DFT results

We ran rev-vdW-DF2 on XeF2 adsorbed on the clean Cu(100) surface (coverage 0.99 per nm², reacted: split into Xe (on Cu) and 2 × F (on Cu), 2 Xe-F bonds opened) and found that its d_min(F_ads-Cu_surf) is 1.96 Å. When a Ta atom (in Cl4Ta; bonded to 4 Cl, and to 4 Al of the surface) of the adsorbed product of the step TaCl5 → TaCl4* + Cl* on Al(111) (clean surface) (adsorbate coverage of 0.91 per nm²) is calculated with RPBE ΔSCF on r2SCAN+rVV10 geometries (remark: not checked against measurements; the product may have lower forms; less sure for a transition metal in a compound), the Ta 4f7/2 BE shift from Ta with 5 bonded Cl neighbors in TaCl5 vapor (WF of the adsorbate-free surface added) is -5.67 eV. When the reaction Ni(acac)2* → Ni(acac)* + acac* on Ni/Si-terminated NiSi(111) precovered with 2.6 Si per nm² (1.54 nm² cell, acac: acetylacetonate) is calculated with harmonic transition-state theory on rev-vdW-DF2 (remark: this method missed its lab check on clean surfaces' barriers; DFT didn't follow the whole path; may be too fast, as any rise to the separated fragments isn't counted), the 200 °C forward rate constant, log10(k/s⁻¹) is 12.1, the 300 °C forward rate constant, log10(k/s⁻¹) is 12.2, the 400 °C forward rate constant, log10(k/s⁻¹) is 12.3 and the log10 of the reactive uptake coefficient per gas-surface collision at T = 300 °C is 0.0. We ran rev-vdW-DF2 on the reaction SiH2Br2* → SiHBr2* + H* on Si-terminated HfSi(210) (axes b < c < a) (remark: not checked against measurements) and found that its surface reaction energy ΔE, each adsorbate in its own cell is -0.15 eV. When Mo(CO)6 adsorbed on Si-terminated tetragonal MoSi2(112) precovered with 4.8 H per nm² (1.65 nm² cell) is calculated with r2SCAN+rVV10//rev-vdW-DF2 (remark: the same calculation in rev-vdW-DF2 missed its lab check on clean surfaces; an adsorbed state may be short-lived; it binds differently on the clean surface), the ΔE_ads relative to the clean surface (positive = weaker adsorption) is 0.10 eV. We ran HSE06 on a Ga(P) center in 3C-GaP (charge 0, spin 1, about C3v symmetry, nucleus: P with 4 Ga at 2.36 to 2.37 Å, 3.86 Å from the atom with the most spin, mean of 6 alike) (remark: the ground state is unsure) and found that its net spin within the atom's Voronoi cell is 0.064 electrons, its site-projected net spin of s character (PAW sphere) is 0.004 electrons, its p-orbital spin population in the atom's PAW sphere is 0.035 electrons and its d-projected spin magnetization within the atom's PAW sphere is 0.002 electrons. When RuOF4 on CH3/Ru(0001) at a precoverage of 5.9 CH3/nm² (A = 1.02 nm²) is calculated with RPBE//rev-vdW-DF2 (remark: the same calculation in rev-vdW-DF2 missed its lab check on clean surfaces), the ΔE_ads (negative for stable adsorption) is -2.32 eV and the ΔE_ads relative to the clean surface (positive = weaker adsorption) is 0.67 eV. When AlTi in P4/mmm, No. 123 (L10 phase, relaxed shear along [1-10] on the (111) plane) is calculated with r2SCAN (remark: run without spin, though a magnetic state lies lower at the highest stress), the stiffness of the softest long-wavelength acoustic mode at a shear strain of 21% is 4.4 GPa.